First-principles data

Calculations on Sc2Nb2Fe2SiGe3 (space group Cm) with HSE06 (remark: doubtful: it includes the strain energy of another functional's geometry) yield an enthalpy of mixing ΔH$_{mix}$ from the C2/m end members ScNbFeSi$_{2}$ and ScNbFeGe$_{2}$ of -31.27 meV/atom.